First-principles data

DFT-r2SCAN run on La5Si2B8 [P4/mbm, No. 127] finished: mean Bader basin volume V_Bader of La = 21.8 Å3, mean Bader basin volume V_Bader of Si = 28.4 Å3, mean Bader basin volume V_Bader of B = 10.6 Å3
DFT-r2SCAN run on Cu6GeWSe8 [P63mc, No. 186] finished: mean Bader basin volume V_Bader of Cu = 14.7 Å3, mean Bader basin volume V_Bader of Ge = 16.3 Å3, mean Bader basin volume V_Bader of W = 15.3 Å3, mean Bader basin volume V_Bader of Se = 28.4 Å3